Computed values

Sr₃CaCuAgSb₂ in Pmm2, 1 + 1 superlattice | WC (remark: doubtful: it includes the strain energy of another functional's geometry) | formation energy from the elements: -0.62 eV atom⁻¹
HfCu₃ in Pm3̄m | RPA@r²SCAN (remark: doubtful: it includes the strain energy of another functional's geometry) | formation energy from the elements: 0.15 eV atom⁻¹
TaPt₃ in P6̄m2 | MACE-MPA-0 (machine-learned potential) | formation energy from the elements: -0.32 eV atom⁻¹
Ga₃AsSb₂ in F222 | r²SCAN | formation energy from the elements: 0.07 eV atom⁻¹
distrontium cuprate in Immm | r²SCAN | formation energy from the elements: -2.31 eV atom⁻¹
LaCuAuGaGe in Imm2, 1 + 1 superlattice | BLYP (remark: doubtful: it includes the strain energy of another functional's geometry) | formation energy from the elements: -0.46 eV atom⁻¹
CeAuSbBi in Pmm2 | PBEsol+D3(BJ) (remark: doubtful: it includes the strain energy of another functional's geometry) | formation energy from the elements: -0.64 eV atom⁻¹
ZrPdPtSiGe in C222, 2 + 2 superlattice | r²SCAN | formation energy from the elements: -0.73 eV atom⁻¹